compound & method & net spin moment [μB/atom] \\
\hline
cubic Laves phase Rh2La & MS2 & 0.00 \\